{"compound": "orthorhombic BCsNa2O3", "space_group": "Pmmn", "method": "r²SCAN", "first-order pressure coefficient of the electronic gap [meV/GPa]": 135, "calculated change in band gap per unit volumetric strain [eV]": -7.26, "calculated derivative of the smallest direct gap with respect to ln V [eV]": -6.84, "bulk modulus under hydrostatic loading [GPa]": 53.6}
{"compound": "triclinic C15H9BF2O3", "space_group": "P-1", "method": "r2SCAN+rVV10", "first-order pressure coefficient of the electronic gap [meV/GPa]": -126, "calculated change in band gap per unit volumetric strain [eV]": 1.54, "calculated derivative of the smallest direct gap with respect to ln V [eV]": 1.38, "bulk modulus under hydrostatic loading [GPa]": 12.2}
{"compound": "triclinic C28H22Ag2Cl2O8", "space_group": "P-1", "method": "r2SCAN+rVV10", "first-order pressure coefficient of the electronic gap [meV/GPa]": -47.2, "calculated change in band gap per unit volumetric strain [eV]": 0.75, "calculated derivative of the smallest direct gap with respect to ln V [eV]": 0.76, "bulk modulus under hydrostatic loading [GPa]": 15.9}
{"compound": "trigonal MgO6TiW", "space_group": "P-31c", "method": "r²SCAN", "first-order pressure coefficient of the electronic gap [meV/GPa]": -7.1, "calculated change in band gap per unit volumetric strain [eV]": 0.92, "calculated derivative of the smallest direct gap with respect to ln V [eV]": 0.39, "bulk modulus under hydrostatic loading [GPa]": 130}